DFT results

Compound & Space group & Case & Theory & Result \\
\hline
Co1 Mn1 Ni3 Pd3 & P4̄m2 & - & PET-OMat-S (machine-learned potential) & bulk modulus B0 155 GPa \\
RuCoNiSi6 & P3m1 & +2% biaxial strain in the (0001) plane & PET-OMat-S (machine-learned potential) & strain energy Es 5.902 meV atom⁻¹; average in-plane normal stress (+ tensile, − compressive) 3.713 GPa \\